Calculated properties

According to PET-MAD-S 1.6 (machine-learned potential), rhombohedral MgZn3Se3Te (R3m) has an isotropic shear modulus μ (Hill approximation) of 24.22 GPa, a modulus of elasticity (Hill average) of 63.00 GPa, a second-order elastic constant C11 of 90.56 GPa, a second-order elastic constant C12 of 35.24 GPa, a second-order elastic constant C13 of 30.38 GPa and a second-order elastic constant C33 of 100.6 GPa.
At the RS-DDH level, cubic Lu3Au3Sb4 (I-43d) shows a computed largest gap near EF of 0.837 eV and a computed gap between the highest occupied and lowest unoccupied levels of 0.837 eV.
At the r2SCAN level, Ga substituting for Pt (10-fold site) in Pt8Al21 (I41/a) (1 in 16) shows a density of states within about 0.4 eV of the Fermi energy of 0.206 states/eV per atom.
According to r2SCAN, monoclinic HfGeN2O (Cc) (remark: doubtful) has a directional harmonic mean hole mass ⟨1/mh*⟩⁻¹ of 3.000 m_e.
According to AM05, monoclinic Cs2RbKCd4P4 (C2/m) has a directional harmonic mean hole mass ⟨1/mh*⟩⁻¹ of 0.083 m_e.
At the r2SCAN level, the (001) triclinic LiCdBO3 surface (P-1) (t_film = 5.5 Å) shows a computed band gap Eg of 3.34 eV.
At the HSE06 level, a neutral vacancy on the O sublattice (V_O) (site 7 of 7) in monoclinic MgZn6O7 (Cm) (periodic cell with 28 atoms) shows a mean radial shift ⟨Δr⟩ of the defect's first neighbours (negative if inward) of -0.085 Å and a maximum displacement of a host atom from its unrelaxed position of 0.211 Å.
According to PBEsol, orthorhombic In4GaTe4Se (Imm2) (remark: without LO-TO splitting) has a highest-frequency Γ mode without LO–TO splitting of 134 cm^-1.
At the r2SCAN+D4 level, the (11-20) surface of Ga3AlN4 (R3m) (6.3 Å film) shows an electron affinity of 3.71 eV.
At the HISS level, Au3Al3Se5S (Cm) shows a transverse acoustic velocity vT in polycrystalline form of 1.980 km s⁻¹ and a Debye temperature (elastic) of 236.0 K.
According to HISS, the (100) tetragonal Au5Ag2Cu surface (I4/mmm) (t_film = 8.0 Å) (remark: doubtful) has an E_vac − EF of 4.54 eV.
At the r2SCAN+rVV10 level, a neutral S self-interstitial (S_i) in hexagonal La3CrAlS7 (P6_3) (24-atom cell, μi = μi(pure element)) (remark: doubtful: the cells may differ in a second way, such as a distortion that only some of them made, so their differences needn't come from the stated change) shows a formation energy of 1.29 eV.
At the r2SCAN level, Cl on the Se site (Cl_Se) (next to 2 Cu and 2 Rh) in monoclinic Cu2RhSe4 (P2/m) (substitution level 1/16) shows a density of states within about 0.4 eV of the Fermi energy of 0.426 states/eV per atom.
According to r2SCAN+rVV10, the (110) surface of LuTaO4 (C2/m) (11.3 Å film) has an electron affinity of 2.31 eV.
At the rev-vdW-DF2 level, a neutral vacancy on the Al sublattice (V_Al) in tetragonal MgPt9Al2 (P4/mmm) (48-atom cell, μi = μi(pure element)) (remark: doubtful: it includes the strain energy of another functional's geometry) shows a formation energy of 3.66 eV.
At the LDA level, a neutral vacancy on the Se sublattice (V_Se) (site 1 of 2) in a sheet of Mo2SSe2Te (periodic cell with 36 atoms) (remark: doubtful) shows an ionization energy of 4.97 eV.